Computed values

## CH3OH(ads) → CH3O(ads) + H(ads) on Rh(211) at a Cl precoverage of 5.6 nm⁻², periodic surface cell of 1.07 square nanometres
harmonic transition-state theory on RPBE//rev-vdW-DF2 results
log10 of the forward rate constant in s⁻¹ (200 °C): 3.0
log10 of the forward rate constant in s⁻¹ (300 °C): 4.7
log10 of the forward rate constant in s⁻¹ (400 °C): 5.9
log10 of the backward rate constant in s⁻¹ (300 °C, per site at unit coverages): 7.5